Formula & System & Theory & Remark & Result \\
\hline
2,2,6,6-tetramethyl-3,5-heptanedione (enol) adsorbed on Si(100)-(2×1), with one Cl on each dimer atom & molecularly adsorbed at 0.42 per nm² & r2SCAN+rVV10 & - & net charge of the adsorbed species by Bader partitioning 0.01 e; adsorption-induced vacuum level shift -0.18 eV \\
gaseous SiCl2I2 & name: dichlorodiiodosilane & ωB97M-V//ωB97X-D3(BJ) & not checked against measurements & VEA 0.22 eV; AEA 1.53 eV; vertical detachment energy of the anion 2.76 eV \\